Calculated properties

monoclinic SrTiNb₂N₅ [P2₁/m] by PET-MAD, harmonic, on a structure that the potential relaxed and DFT didn't => MLIP-predicted lowest ω_opt(Γ) (< 0 if imaginary) 31 cm-1, highest Γ-point phonon frequency without LO-TO splitting (machine-learning potential) 818 cm-1, lowest cell-doubling zone-boundary phonon frequency (MLIP, imaginary modes shown as negative) -53 cm-1, MLIP minimum phonon frequency ω_min (negative if imaginary, otherwise 0) -53 cm-1, maximum phonon frequency (machine-learning potential) 846 cm-1
triclinic ScSn₂SbS₆ [P1] by HSE06+D3 => net magnetization 0.00 μB per atom
tetragonal vanadium(III) oxyfluoride [P4₁2₁2] by r2SCAN+U => bulk modulus K 171 GPa
triclinic Fe₄Si₅O₅(PO₄)(P₂O₇)₅ [P1] by r2SCAN+U => bulk modulus K 51 GPa
monoclinic Ba₂Ru₃O₈ [C2/m] by DFT-HSE06 => theoretical VBM–CBM gap 1.93 eV
tetragonal ScTi₁₄FeC₁₅H [I-4m2] by DFT-PBEsol => formation enthalpy -0.78 eV atom⁻¹
orthorhombic BeAl₂GeO₆ [Pna2₁], no spin by DFT-HSE06 => average volume per atom 8.5 Å³ per atom
monoclinic TbFe₂SiC [C2/c] by DFT-r2SCAN (remark: 4f moments left out) => net magnetization 0.00 μB per atom